* pair of H atoms in an O vacancy of amorphous InGaZnO₄ (cooling rate 3 K/ps): HSE06 (remark: a learned potential made the glass; not checked against measurements; in r2SCAN it would probably ionise first at some sites) site-to-site variation (standard deviation) of the lowest single-step migration energy, H moving among metals at charge 0 0.33 eV, std. dev. over sites of the min. single-hop barrier height, 2 H on metals → H on metal + OH, q = 0 0.44 eV, standard deviation among sites of the lowest energy barrier for two metal-bonded hydrogen atoms to combine into H₂ in a single hop (charge 0) 0.15 eV